With r2SCAN+rVV10, we obtain for the etch step H(g) → H (on the site's own Si), with the surface's Si-Si parted (the first reaction of H• near the Si-Si back bond of (*Si)(*SiF)SiF2; once the site has reacted with 1 F2) on (110) surface of silicon with every outermost atom terminated by a single fluorine atom (1.25 nm² slab model) a change in surface-normal dipole per cell with products adsorbed vs. the pre-reaction surface (outward positive) of 0.09 e Å.